DFT results

When Hf$_4$IrAs (space group P4/mcc) is calculated with DFT-PBEsol, the mean atomic volume is 19 Å3/atom.

We ran r2SCAN+D3(BJ) on Sb$_2$Ga$_2$STe$_4$Se (space group Cm) (remark: doubtful: the cell and its end members may not have kept one structure) and found that its energy of mixing ΔE$_{mix}$ (reference states: Sb$_2$Ga$_2$SSe$_5$ and Sb$_2$Ga$_2$STe$_5$, both in space group Cm) is 6.466 meV atom⁻¹.

We ran DFT-HSE06 on $\mathrm{V_{N}}$ (q = 0) (site 1 of 3) in Ta$_4$Nb$_4$CN$_3$ (space group P3m1) (48 atoms per supercell) and found that its D(E) averaged from about 0.4 eV below to about 0.4 eV above E$_F$ is 0.382 states/eV per atom.

We ran DFT-HSE06 on the (001) surface of NbIr (space group P21/m) (14.6 Å film) (remark: doubtful: it includes the strain energy of another functional's geometry) and found that its surface energy per unit area is 2.4 J/m².

We ran DFT-HSE06 on $\mathrm{Hf_{Pt}}$ in L12 FePt$_3$ (space group Pm$\bar{3}$m) (1 out of 24) (remark: not the ground state) and found that its D(E) averaged from about 0.4 eV below to about 0.4 eV above E$_F$ is 0.380 states/eV per atom, its degree of spin polarisation around E$_F$ is -9.74 % and its maximum local spin moment is 3.815 Bohr magnetons.

When the (110) surface of CdSnHg2Se4 (space group Pmn21) (11.4 Å film) is calculated with DFT-PBEsol, the ionization potential is 4.9 eV.

We ran PBE0+SOC on RbKSn$_2$Bi$_2$ (space group P3m1) and found that its calculated maximum bandgap in the neighbourhood of the Fermi energy is 0.382 eV and its calculated ε(lowest unoccupied) − ε(highest occupied) is 0.382 eV.

When the (11$\bar{2}$0) facet of MgPbS$_2$ (space group R$\bar{3}$m) (7.8 Å thin film) is calculated with DFT (LDA) (remark: doubtful: it includes the strain energy of another functional's geometry), the surface energy per unit area is 0.7 J/m².